Hf(CH3O)(MeCp)2(CH3) adsorbed on Si-terminated HfSi(210) (axes b < c < a) was studied in rev-vdW-DF2, where its shortest Hf–Si bond length between adsorbate and surface equals 2.99 Å, its d_min(Hf_ads-Hf_surf) equals 3.79 Å, its shortest C–Hf bond length between adsorbate and surface equals 2.67 Å, its shortest H–Hf bond length between adsorbate and surface equals 2.23 Å, its shortest O–Hf bond length between adsorbate and surface equals 2.11 Å and its longest intra-adsorbate Hf-C bond length equals 2.65 Å.